First-principles data

Task: estimate the HSE06 result for tetragonal ordered Sn₀.₂₅Si₀.₇₅ (P4̄m2) (with the lattice vectors of GeSi₃) (remark: doubtful).
Answer: calculated band gap 0.29 eV